r2SCAN+D3(BJ) predicts that C18H10Cl2N2O4 [P21/c] (at p = 6 GPa) (remark: doubtful: a label or description may not fit the structure that was computed) has a shortest H–X distance (X in the first shell) of 1.072 Å and a maximum first-shell bond length around hydrogen of 1.097 Å.
r2SCAN+D3(BJ) gives LiH4PCO3 [P21/c] a shortest H–X distance (X in the first shell) of 0.999 Å and a maximum first-shell bond length around hydrogen of 1.090 Å.
rev-vdW-DF2 predicts that H2MnO2 [C2/m] has a shortest H–X distance (X in the first shell) of 0.980 Å and a maximum first-shell bond length around hydrogen of 0.980 Å.
r²SCAN predicts that H8NC3Cl [P21/c] has a shortest H–X distance (X in the first shell) of 1.039 Å and a maximum first-shell bond length around hydrogen of 1.096 Å.